First-principles data

* amorphous SiO2 with 4.1 OH per nm², band of the Si-O stretch of OH bonded to Si (mixed with the bend of OH bonded to Si; the highest in wavenumber of 3 such; one mode per cell) at the reacting site after the step O-SiHCl2* + H2O → O-SiHCl(OH)* + HCl (earlier: SiHCl3 binds at O-H and loses Cl as HCl), 1.5 nm² cell: r2SCAN+rVV10 (remark: not checked against measurements; one small patch, and a learned potential made the glass; the product may have lower forms) infrared intensity (per cell, field normal to the surface) 22 km/mol